DFT results

Compound, Space group, System, Theory, Computed lowest direct bandgap [eV]
ScAlN₂, R-3m, -, LDA, 2.452
PaOBr3, C2/m, +3.6% shear strain between [100] and [010], rVV10, 1.649